DFT results

compound & case & functional & remark & result \\
\hline
gaseous Rh(NMe2)2 & name: bis(dimethylamido)rhodium & B2GP-PLYP-D3(BJ)//ωB97X-D3(BJ) & not checked against measurements & vertical ionization energy 7.37 eV; EA_vert 1.05 eV \\
gaseous W(PH3) & name: (phosphine)tungsten & PBE0-D3(BJ)//ωB97X-D3(BJ) & not checked against measurements; includes a large, rough spin-orbit shift; a ground state's spin is unsure; the neutral has a lower form & vertical ionization energy 5.91 eV; AIE 5.91 eV \\
gaseous GeMe2I & name: iododimethylgermanium & PBE0-D3(BJ)//ωB97X-D3(BJ) & not checked against measurements & vertical ionization energy 7.67 eV; AIE 6.76 eV; adiabatic electron affinity (AEA) 2.11 eV \\
gaseous B(iPr)Cl2 & name: dichloro(isopropyl)borane & CCSD(T)//ωB97X-D3(BJ) & - & vertical ionization energy 10.98 eV; AIE 10.01 eV \\
gaseous YHCl2 & name: dichlorohydridoyttrium & r2SCAN-D4//ωB97X-D3(BJ) & not checked against measurements & vertical ionization energy 9.78 eV; AIE 9.24 eV; EA_vert 1.27 eV; adiabatic electron affinity (AEA) 1.37 eV; anion VDE 1.49 eV \\
gaseous Zr(NH2)3 & name: triamidozirconium & r2SCAN-D4//ωB97X-D3(BJ) & not checked against measurements & vertical ionization energy 5.80 eV; AIE 5.75 eV; adiabatic electron affinity (AEA) -0.01 eV; anion VDE 0.18 eV \\
gaseous Se(OEt) & name: ethoxoselenium & ωB97M-V//ωB97X-D3(BJ) & not checked against measurements & vertical ionization energy 8.77 eV; AIE 8.56 eV; EA_vert 1.55 eV; adiabatic electron affinity (AEA) 1.82 eV; anion VDE 1.96 eV \\
gaseous SiEt3Cl & name: chlorotriethylsilane & r2SCAN-D4//ωB97X-D3(BJ) & not checked against measurements & vertical ionization energy 9.29 eV; AIE 8.74 eV \\
gaseous HfCl2(OH) & name: dichloro(hydroxo)hafnium & r2SCAN-D4//ωB97X-D3(BJ) & not checked against measurements & vertical ionization energy 7.69 eV; AIE 7.36 eV; EA_vert 0.75 eV; adiabatic electron affinity (AEA) 0.88 eV; anion VDE 1.16 eV \\
gaseous Fe(CO)3 & name: tricarbonyliron & r2SCAN-D4//ωB97X-D3(BJ) & not checked against measurements & vertical ionization energy 8.07 eV \\
gaseous BMe(NH3) & name: ammine(methyl)boron & ωB97M-V//ωB97X-D3(BJ) & not checked against measurements & vertical ionization energy 6.34 eV; AIE 5.89 eV \\
gaseous RhH(PF3)3 & name: hydridotris(trifluorophosphine)rhodium & r2SCAN-D4//ωB97X-D3(BJ) & not checked against measurements & vertical ionization energy 8.78 eV; AIE 8.36 eV; EA_vert 1.11 eV; adiabatic electron affinity (AEA) 2.12 eV; anion VDE 3.08 eV \\
gaseous NiCp(OH) & name: (cyclopentadienyl)(hydroxo)nickel & r2SCAN-D4//ωB97X-D3(BJ) & not checked against measurements & vertical ionization energy 7.97 eV; AIE 7.70 eV \\
gaseous Al(O2CH)2 & name: bis(formato)aluminium & PBE0-D3(BJ)//ωB97X-D3(BJ) & not checked against measurements & vertical ionization energy 7.73 eV; AIE 6.19 eV; EA_vert 0.47 eV; adiabatic electron affinity (rearranged anion) 1.48 eV; vertical detachment energy of the isomerized anion 3.15 eV \\
gaseous GeCpCl3 & name: trichloro(cyclopentadienyl)germane & r2SCAN-D4//ωB97X-D3(BJ) & not checked against measurements & vertical ionization energy 8.73 eV; AIE 8.35 eV; EA_vert 0.56 eV; adiabatic electron affinity (AEA) 1.64 eV; anion VDE 3.12 eV \\
gaseous Ga(NCO) & name: (isocyanato)gallium & PBE0-D3(BJ)//ωB97X-D3(BJ) & not checked against measurements & vertical ionization energy 10.28 eV; AIE 9.71 eV; EA_vert 0.29 eV; adiabatic electron affinity (AEA) 0.39 eV; anion VDE 0.51 eV \\